At the r2SCAN meta-GGA level, Ca6Mg2In in P-3m1, trigonal shows a states at the Fermi level of 0.94 per eV per atom.
According to r2SCAN+rVV10, Hg2MnTa2Se6 in C2/m, monoclinic has a states at the Fermi level of 0.063 per eV per atom.
At the r2SCAN meta-GGA level, Mg3Cu2Zn9 in Immm, orthorhombic shows a states at the Fermi level of 0.25 per eV per atom.
At the r2SCAN+rVV10 level, TaPtTe5 in Cmcm, orthorhombic shows a states at the Fermi level of 0.20 per eV per atom.